Formula & Space group & Theory & Remark & Enthalpy of mixing ΔH$_{mix}$ from the Pmm2 end members Ga$_{3}$AlPAs$_{3}$ and Ga$_{3}$AlNAs$_{3}$ [meV per atom] \\
\hline
orthorhombic Ga$_{6}$Al$_{2}$PNAs$_{6}$ & Amm2 & HSE06 & doubtful: it includes the strain energy of another functional's geometry & -2.791 \\